{"formula": "gaseous SiHMe3⁺", "case": "doublet, cation of: trimethylsilane", "xc": "ωB97X-D3(BJ)", "largest C–Si–H bond angle [degrees]": 117}